First-principles data

compound & symmetry & system & functional & remark & HSE06 copper interstitial migration energy for three-dimensional diffusion [eV] \\
\hline
Pr₂Si₂O₇ & P2₁/c, No. 14 & ion: Cu, by: interstitial, directions: 3 & HSE06 (on a learned potential's structures, which DFT didn't relax again where its forces were small, with any size correction from that potential's own relaxations, and in HSE06's lattice) & here with no correction for the supercell's size & 1.6 \\